crystal & space group & functional & result \\
\hline
thortveitite-type Y$_{2}$Si$_{2}$O$_{7}$ & - & rev-vdW-DF2 & ΔH$_{f}$ -3.4 eV atom⁻¹ \\
Cd2InPN4 & Pmn21 & DD-RSH-CAM & calculated E$_{g}$ (direct) 1.751 eV \\